Simulation summary

r2SCAN+rVV10 run on SnSbAsSe (space group R3m, No. 160) finished: mn* parallel to the (001) plane = 0.29 m₀, effective electron mass in the c direction = 0.54 m₀
r2SCAN+U run on Zn2CoWO6 (space group R3, No. 146) finished: mn* parallel to the (001) plane = 1.3 m₀, effective electron mass in the c direction = 20 m₀
r2SCAN+rVV10 run on KCa2PuBr8 (space group P2/m, No. 10) finished: effective electron mass m*e (∥ [101]) = 13 m₀
r2SCAN+rVV10 run on C14H20N2NiO8S2 (space group P-1, No. 2) finished: electron effective mass at 12° from the a axis = 2.4 m₀, electron effective mass at 28° from the normal to the ac plane = 4.4 m₀, conduction-band effective mass at 7° from [01−1] = 8.7 m₀
r2SCAN meta-GGA run on LaCeCu2O2Se2 (space group P4mm, No. 99) finished: mn* parallel to the (001) plane = 0.87 m₀
r2SCAN meta-GGA run on AgHgInF6 (space group P42nm, No. 102) finished: mn* parallel to the (001) plane = 0.47 m₀, effective electron mass in the c direction = 0.45 m₀
r2SCAN+U run on ZnNiPtO4 (space group Imma, No. 74) finished: effective electron mass in the c direction = 0.42 m₀, effective electron mass in the a direction = 0.45 m₀, me* along b = 0.62 m₀
r2SCAN+rVV10 run on FrNa2NbS4 (space group I-42m, No. 121) finished: mn* parallel to the (001) plane = 1.3 m₀, effective electron mass in the c direction = 0.97 m₀
r2SCAN meta-GGA run on Li2PaSe3 (space group Immm, No. 71) finished: effective electron mass in the a direction = 2.2 m₀, effective electron mass in the c direction = 3.0 m₀, me* along b = 11 m₀
r2SCAN meta-GGA run on Na2Ca3NpS6 (space group C2/m, No. 12) finished: conduction-band effective mass at 5° from [101] = 2.5 m₀, me* along b = 16 m₀, conduction-band effective mass at 4° from [10−1] = 40 m₀
r2SCAN meta-GGA run on EuH2P2O7 (space group C2/c, No. 15) finished: electron effective mass at 8° from the a axis = 0.51 m₀, conduction-band effective mass at 8° from the normal to the (001) plane = 0.52 m₀, me* along b = 0.55 m₀
r2SCAN meta-GGA run on NaCu2AcF8 (space group I422, No. 97) finished: mn* parallel to the (001) plane = 45 m₀